La2MgZrO6 (P21/c)
functional: r²SCAN+U
r2SCAN+U BTE 4ph share of heat-carrying phonon scattering at T = 300 K: 5.7 %

monoclinic CrTa2O6 (P2_1/c), temperature: 300
functional: r²SCAN+U
r2SCAN+U BTE 4ph share of heat-carrying phonon scattering at T = 300 K: 9.0 %
r2SCAN+U BTE phonon MFP at 50% thermal conductivity accumulation at 300 K: 12.1 nm

monoclinic Sr4Cu2O7 (P2_1/c)
functional: r²SCAN+U
r2SCAN+U BTE 4ph share of heat-carrying phonon scattering at T = 300 K: 7.0 %

tetragonal Fe2WO6 (P4_2/mnm), temperature: 300
functional: r²SCAN+U
r2SCAN+U BTE 4ph share of heat-carrying phonon scattering at T = 300 K: 10.6 %
r2SCAN+U BTE phonon MFP at 50% thermal conductivity accumulation at 300 K: 26.8 nm
increase in κL for isotopically pure versus natural material at 300 K in r2SCAN+U: 0.53 %

Lu2V2O7 (P-1), temperature: 300
functional: r²SCAN+U
r2SCAN+U BTE 4ph share of heat-carrying phonon scattering at T = 300 K: 5.0 %
r2SCAN+U BTE phonon MFP at 50% thermal conductivity accumulation at 300 K: 54.6 nm

rhombohedral MnZrO3 (R-3), temperature: 300
functional: r²SCAN+U
r2SCAN+U BTE 4ph share of heat-carrying phonon scattering at T = 300 K: 8.4 %
r2SCAN+U BTE phonon MFP at 50% thermal conductivity accumulation at 300 K: 53.5 nm
increase in κL for isotopically pure versus natural material at 300 K in r2SCAN+U: 0.46 %

monoclinic Sc2VO4 (C2/m), temperature: 300
functional: r²SCAN+U
r2SCAN+U BTE 4ph share of heat-carrying phonon scattering at T = 300 K: 3.0 %
r2SCAN+U BTE phonon MFP at 50% thermal conductivity accumulation at 300 K: 43.3 nm

rhombohedral MgNi4O8 (R-3m), temperature: 300
functional: r²SCAN+U
r2SCAN+U BTE 4ph share of heat-carrying phonon scattering at T = 300 K: 2.8 %
r2SCAN+U BTE phonon MFP at 50% thermal conductivity accumulation at 300 K: 97.6 nm

orthorhombic Rb2VO3 (Cmce), temperature: 300
functional: r²SCAN+U
r2SCAN+U BTE 4ph share of heat-carrying phonon scattering at T = 300 K: 16.8 %
r2SCAN+U BTE phonon MFP at 50% thermal conductivity accumulation at 300 K: 15.8 nm

BaSr2Y2Cu2PtO10 (C2/m), temperature: 300, grain: 20
functional: r²SCAN+U
r2SCAN+U BTE 4ph share of heat-carrying phonon scattering at T = 300 K: 20.9 %
r2SCAN+U BTE phonon MFP at 50% thermal conductivity accumulation at 300 K: 2.2 nm

trigonal BiNiIO6 (P312), temperature: 300
functional: r²SCAN+U
r2SCAN+U BTE 4ph share of heat-carrying phonon scattering at T = 300 K: 7.6 %
r2SCAN+U BTE phonon MFP at 50% thermal conductivity accumulation at 300 K: 22.5 nm